[LAK on r2SCAN geometries] 4H-SiC:Bi (P63mc, 0.781% of Si sites, [Bi] = 3.8×10²⁰ cm⁻³), dopants: neutral and periodic, site: quasi-cubic, neighbors: 4 C, lattice: undoped r2SCAN, site symmetry: 3m, SOC: off (remark: not checked against measurements; another form is close in energy, and other methods may prefer it; other states lie between the host-like edges): computed dopant-induced band-gap change ΔEg between host-derived band edges = -0.005 eV
[HSE06] beta-SiC, P-vacancy pair (P_{Si}–V_{C}), 3C polytype, charge 0, spin 1/2, about Cs symmetry, nucleus: P with 3 C at 1.86 Å, part of the defect, 3.19 Å from the atom with the most spin: spin-up minus spin-down electron count in the atom's Voronoi cell = 0.017 electrons, PAW-sphere p spin population of the atom = 0.001 electrons, atomic d spin population ρd (PAW sphere) = 0.003 electrons
[HSE06] monoclinic HfO2, Si-Sn pair (Si_{Hf}–Sn_{Hf}), charge -1, spin 1/2, about C1 symmetry, nucleus: O with 2 Hf at 2.04 to 2.06 Å and 1 Sn at 2.16 Å, 2.16 Å from the atom with the most spin (remark: this charge is never the stable one): ¹⁷O A-tensor eigenvalue of smallest magnitude = -21.7 MHz, ¹⁷O A-tensor eigenvalue of intermediate magnitude = -21.9 MHz, ¹⁷O HFC principal value Aii (greatest in magnitude) = -46.3 MHz, core spin-polarisation contribution to A_iso(¹⁷O) = 6.28 MHz
[r2SCAN+rVV10] AlN(10-10) with all Al on-top sites singly occupied by NH2 and all N on-top sites by H, band of the torsion of NH2 bonded to Al (mixed with the wag of NH2 bonded to Al; rock of NH2 bonded to Al; one mode per cell) at the reacting site before the step N-H* + HfCl4 → N-HfCl3* + HCl, slab model with a cell area of 0.9 nm² (remark: less sure, as it couples to atoms that were held): band composition (share of the assigned motion) = 35 %
[HSE06] Ga dangling bond with two Sb and one O back-bond near the Al2O3/Ga-terminated GaSb(001) interface, 0.0 Å into the GaSb from interface 1, the upper cation-terminated (001) face of GaSb against Al2O3, Fermi level at the VBM of GaSb, against H2 molecules (remark: one site in one model; not checked against measurements): formation energy of the charge state +1 defect from the hydrogen-passivated site = 0.18 eV, formation energy of the charge state 0 defect from the hydrogen-passivated site = 0.63 eV, formation energy of the charge state -1 defect from the hydrogen-passivated site = 0.92 eV
[HSE06] N on O's site near the interface of amorphous HfO2 on amorphous In3GaZn2O8, 2.6 Å into the amorphous In3GaZn2O8 from interface 1, at a site bonded to 3 In + 1 Zn (remark: one site in one model; shallow levels aren't counted; includes a wider rearrangement of the stack; a more oxidized form may be more stable; its depth differs with its charge): thermodynamically stable charge state with EF at the valence band maximum of amorphous In3GaZn2O8 = 5 e, charge state of lowest formation energy at the conduction band minimum of amorphous In3GaZn2O8 = -1 e
[HSE06] zinc-blende GaAs in F-43m, Si on Ga's site next to a vacancy of Ga, charge 0, spin 1, about C1 symmetry (remark: the ground state is unsure): net spin magnetization summed over all As sites = 1.74 electrons, net spin magnetization summed over all Ga sites = 0.25 electrons, net spin magnetization summed over all Si sites = 0.01 electrons
[HSE06 on r2SCAN geometries] amorphous In-Ga-Zn oxide (In:Ga:Zn = 1:4:1), H atom (of a hydroxyl; nearest O at 0.973 and 2.01 Å; its O has Ga at 1.87 Å (which has 4 O), In at 2.24 Å (6 O), Zn at 2.49 Å (4 O)) at interstitial H (charge +1; as a hydroxyl; nearest metals Ga at 2.3 Å, Ga at 2.6 Å, In at 2.7 Å, Zn at 3.0 Å and Ga at 3.2 Å) (remark: such values missed their lab check, which had only other elements; a learned potential made the glass): electric quadrupole coupling constant C_Q of the ²H nucleus = 0.272 MHz, η (EFG) = 0.08